{"formula": "stannite-type Cu2HgSiTe4", "xc": "DFT-r2SCAN", "lowest optical phonon at the zone centre (negative if imaginary) [cm⁻¹]": 36.31, "lattice thermal conductivity along the c axis at 300 K [W/(m K)]": 2.296}
{"formula": "Na2Sc2SeTe3", "sg": "C2", "case": "on the lattice of Na2Ga2SeTe3", "xc": "DD-RSH-CAM", "theoretical band gap [eV]": 3.32}